Simulation summary

We ran transition-state theory on r²SCAN+rVV10 (no better than guessing on published processes) on the initial uptake of bis(ethylcyclopentadienyl)ruthenium with no inhibitor on bare Mo(110) versus methylated amorphous SiO₂ (SiOCH model) with 2.8 Si-CH₃ per nm² and 1.4 OH per nm² (10 Pa precursor partial pressure) (remark: this method missed its lab check on sticking probabilities; first steps on ideal surfaces, not a film's selectivity; one patch of a glass that a learned potential made; the limits are for a further step that takes 1 s or no time; the slab may have a lower form; this approach missed its lab check on selectivity; uptake on Mo(110) may be too high; uptake on SiOCH may be too high) and found that its lower limit of log10 of the uptake-rate ratio Mo(110)/SiOCH at 150 °C is 18.8 and its upper bound of log_10(r_Mo(110)/r_SiOCH), r = uptake rate, at 150 °C is 22.8. When the N(O)–N(O) complex in c-indium oxide (charge +1, spin 1/2, about C2 symmetry, nucleus: O with 4 In at 2.16 to 2.22 Å, 3.44 Å from the atom with the most spin, mean of 2 alike) is calculated with r²SCAN on HSE06 geometries, the ¹⁷O quadrupole coupling constant is 1.36 MHz and the spin density integrated over the atom's Voronoi cell is -0.002 electrons. When Fe on Hf's site in monoclinic HfO2 (P21/c) (net spin 5 μB at charge -1 and 4 μB at charge -2) is calculated with DD-r²SCAN, the mass-weighted lattice relaxation ΔQ between the -1 and -2 charge states is 1.60 amu^½ Å and the peak atomic displacement for the -1/-2 charge-state pair is 0.15 angstrom. When the gas-phase dissociation AlBr3(SMe2)⁻ (in loosely held pieces) → AlBr2(SMe2)⁻ + Br is calculated with ωB97M-V//ωB97X-D3(BJ) (remark: not checked against measurements), the ΔE_diss(0 K) is 3.72 eV. We ran ωB97M-V/C-PCM//B3LYP-D4 on the conversion of HF + W(O)₂(OH)(OW(O)₂(OH)) to W(O)₂F(OH) + W(O)₂(OH)₂ in water (1 M undissociated species in pure water, implicit solvent only) (remark: checked against only a few measurements) and found that its free-energy change ΔG from reactants to products at 25 °C is -11.5 kJ/mol. We ran LAK on r²SCAN geometries on a Ga atom (bonded to 4 O; 3.69 Å from the defect) at an O vacancy holding one H (charge +1; as H on metal; the missing O was bonded to 2 In and 1 Ga; nearest metals Ga at 1.9 Å, In at 2.1 Å, In at 2.5 Å, Ga at 3.5 Å and In at 3.5 Å) in amorphous InGaZnO₄ quenched at 270 K/ps (remark: such values missed their lab check; a learned potential made the glass) and found that its gallium-71 quadrupolar coupling C_Q is 30.3 MHz. We ran scalar-relativistic Hartree-Fock on the Ni–Sn pair (neutral atoms, isolated) (zero of energy at infinitely separated atoms, lowest electronic state obtained) (remark: not checked against measurements) and found that its E_int at R = 1.3 Å is 43.06 eV, its E_int at R = 1.4 Å is 28.65 eV, its E_int at R = 1.5 Å is 18.87 eV, its E_int at R = 1.6 Å is 12.54 eV, its E_int at R = 1.8 Å is 5.725 eV and its E_int at R = 2 Å is 2.597 eV. When vacancy-mediated Cu diffusion in cubic scandium trialuminide (Pm3̄m) (replacing aluminum, with an aluminum-site vacancy as its partner) is calculated with DFT (r2SCAN), the QTAIM charge of Cu in the ground-state configuration is -0.94 e, the local magnetic moment on Cu in the most stable configuration is 0.0 Bohr magnetons, the relaxation volume Ω_rel of the lowest-energy state is -4.6 Å3, the d_min(Cu-Al) in the lowest-energy configuration is 2.81 angstrom and the d_min(Cu-Sc) in the lowest-energy configuration is 2.91 angstrom.